antiperovskite Mg3SbN by TASK → calculated excess of the least direct gap over the band gap in TASK 0.00 eV
Sc2MoO6 (space group P42/mnm) by TASK → calculated excess of the least direct gap over the band gap in TASK 0.00 eV
defect chalcopyrite ZnGa2S4 by TASK → calculated excess of the least direct gap over the band gap in TASK 0.00 eV
CaZn2N2 (space group P-3m1, no. 164) by TASK → calculated excess of the least direct gap over the band gap in TASK 0.00 eV
MgAl2Te4 (space group I-4) by TASK → calculated excess of the least direct gap over the band gap in TASK 0.02 eV
Ca3Ga2N4 (space group C2/c, no. 15) by TASK → calculated excess of the least direct gap over the band gap in TASK 0.00 eV
CdZn4O5 (space group I-4m2, no. 119) by TASK → calculated excess of the least direct gap over the band gap in TASK 0.00 eV
Cd2ZnSe3 (space group Cc, no. 9) by TASK → calculated excess of the least direct gap over the band gap in TASK 0.00 eV